We ran SevenNet-l3i5 (machine-learned potential) on YScPd4Cu2 (space group Cmmm) and found that its ΔH_mix relative to ScPd2Cu (I4/mmm) and YPd2Cu (I4/mmm) is 7.012 meV per atom.